According to DFT-r2SCAN, Cl-for-Al substitution at the CSL interface of IrAl(110) and WC-type TaN(0001) (Ta-terminated) (1 solute per 1.14 nm², 9:16 surface unit cell match, twist angle 5.9°, TaN strain -0.4% and -4.2%) (remark: not checked against measurements; an idealized interface, with no sites tried inside the TaN; the host has moments that may be an artifact; the conductor would break within itself first) has a surface segregation energy from a substitutional site in bulk IrAl to the TaN fracture surface (negative if favorable) of -5.80 eV.